First-principles data

According to r2SCAN+rVV10, C15H13Cl3N4O3S [P-1] has an average C Bader charge of 0.50 e, an average H Bader charge of 0.14 e, an average O Bader charge of -1.19 e, an average N Bader charge of -1.30 e, an average S Bader charge of 0.16 e and an average Cl Bader charge of -0.24 e.
According to DFT-r2SCAN, Zr3NiGa3 [C2/m] has an average Zr Bader charge of 1.42 e, an average Ni Bader charge of -0.96 e and an average Ga Bader charge of -1.10 e.
According to r2SCAN+U+rVV10, BiFe2I8 [Cm] has an average Bi Bader charge of 1.18 e, an average Fe Bader charge of 1.07 e and an average I Bader charge of -0.42 e.
At the DFT-r2SCAN level, La6Pt3C [P2_1/c] shows an average La Bader charge of 1.33 e, an average Pt Bader charge of -1.99 e and an average C Bader charge of -2.01 e.